Simulation summary

We ran r2SCAN molecular dynamics on the recoil ejection of Al from the surface of bare α-Al2O3(0001) (kick along the outward normal to the Al atom, which has 6 Al-O bonds to the surface and lies 1.01 Å below the highest atom, 1.37 nm² cell at 0 K, one trajectory after a recoil of 25.2 eV) and found that its magnetic moment within the Al's atomic spheres (at 4.08 fs) is 0.00 μB, its magnetic moment within the Al's atomic spheres (at 8.41 fs) is 0.00 μB, its magnetic moment within the Al's atomic spheres (at 12.19 fs) is 0.00 μB, its magnetic moment within the Al's atomic spheres (at 17 fs) is 0.13 μB, its magnetic moment within the Al's atomic spheres (at 21.4 fs) is 0.24 μB and its magnetic moment within the Al's atomic spheres (at 27.4 fs) is 0.10 μB.